Computed values

With r2SCAN meta-GGA, we obtain for a thin (001)-oriented layer of MgSe₃Y₂ (thickness ≈ 9 Å, indices referred to the ordered cell, Lu substituted for the outermost Y) a work function of 2.2 eV.
With TM, we obtain for the (100) surface of HfSbTe (space group Immm) (7.7 Å film) a work function of 4.3 eV.